Calculated properties

With r2SCAN+SOC, we obtain for LaSc5O9 in Cm (remark: doubtful: it includes the strain energy of another functional's geometry) a mixing energy relative to Sc2O3 and La2O3 in the C2/m structure of 53.71 meV atom⁻¹. With PET-OMAD-S (machine-learned potential), we obtain for CaPN in No. 11 a frequency of the lowest Γ-point optical mode (negative values denote imaginary frequencies) of 138.3 cm-1.